DFT results

compound & symmetry & method & result & lab value \\
\hline
monoclinic Rb$_2$PbSbH & P2$_1$/m & r²SCAN+rVV10 & shortest Rb–H distance 2.88 Å; shortest Pb–Sb distance 2.99 Å & - \\
monoclinic GdPuCl$_6$ & C2 & r²SCAN+rVV10 & magnetic moment per atom 0.25 μB/atom & - \\
alpha-MnTe & - & r²SCAN+rVV10 & m$_h$ (∥ ab) 0.21 mₑ; hole effective mass along the c axis 0.64 mₑ & hole mass 0.25 m_e (hexagonal, in the basal plane, 80 K, p-type, low resistivity, infrared reflectance), hole mass 1 m_e (hexagonal, along c, 80 K, p-type, low resistivity, infrared reflectance) \\
cubic perovskite RbHgF$_3$ & Pm$\bar{3}$m & DFT (r2SCAN) & electron density-of-states effective mass 0.37 mₑ; N$_c$ at 300 K 5.6e+18 cm^-3; effective hole mass 0.88 mₑ; DOS effective mass m*$_{DOS}$ (holes) 6.1 mₑ; valence band effective density of states N$_v$ at 300 K 3.8e+20 cm^-3; energy offset between the first and second valence bands 0.00 eV & - \\
orthorhombic Pd$_3$Au$_2$In$_8$ & Cmmm & DFT (r2SCAN) & 4d-projected electron count per Pd site in the occupied bands 9.4; palladium 4d band centre (filled states only, Fermi level at zero) -3.44 eV; 5d-projected electron count per Au site in the occupied bands 9.5; gold 5d band centre (filled states only, Fermi level at zero) -5.45 eV; 5s-projected electron count per In site in the occupied bands 1.1; indium 5s band centre (filled states only, Fermi level at zero) -5.96 eV & - \\
tetragonal Y$_2$Ru$_3$RhSi$_4$ & P$\bar{4}$m2 & DFT (r2SCAN) & ΔH$_f$ -1.04 eV atom⁻¹ & - \\
tetragonal SrMg$_6$Ga$_2$ & P4/mmm & DFT (r2SCAN) & width of the hyperbolic frequency range 0.00 eV; average imaginary part of the interband relative permittivity (800–2500 nm) 44 & - \\
hexagonal ZrNiSb & P$\bar{6}$m2 & DFT (r2SCAN) & imaginary dielectric function ε$_2$ (interband only) at 3 eV 13; imaginary dielectric function ε$_2$ (interband only) at 5 eV 11 & - \\